Crystal & Case & Theory & Remark & Result \\
\hline
bare Mo(110) substrate & ordered monolayer of the sulfonic acid C8H18O3S (R-SO3H → RSO3* + ½ H2, R = octyl), 2-molecule cell, 4.09 molecules/nm² & BEEF-vdW on rev-vdW-DF2 geometries & not checked against measurements & ΔE$_{rxn}$ per molecule (vs uncoated surface + gas, negative if favourable) -2.68 eV; work function of the surface without the monolayer 4.79 eV \\
In-Zn-O in the amorphous phase (In:Zn at. ratio 1:5) & O atom (bonded to 3 In and 1 Zn; 2.77 Å from the defect) at an O vacancy (charge +2; the missing O was bonded to 3 In and 2 Zn; nearest metals In at 2.5 Å, In at 2.5 Å, Zn at 2.5 Å, In at 2.6 Å and Zn at 2.7 Å) & HSE06 on r2SCAN geometries & such values missed their lab check; a learned potential made the glass & ¹⁷O C_Q 4.78 MHz \\
reaction CO* → C* + O* on Si-terminated PtSi(011) (axes b < a < c) & - & optB88-vdW//rev-vdW-DF2 & not checked against measurements; the surface itself rearranges & reaction energy for separately adsorbed reactants and products 0.82 eV \\
the gas-phase reaction Pd(thd)2 → Pd(thd) + thd & thd: 2,2,6,6-tetramethyl-3,5-heptanedionato & a collision-limit estimate on ωB97M-V//PBE0-D3(BJ) & not checked against measurements & upper bound on log10(k∞/s⁻¹) at 200 °C -14.5; upper bound on log10(k∞/s⁻¹) at 300 °C -7.9; upper bound on log10(k∞/s⁻¹) at 400 °C -3.2 \\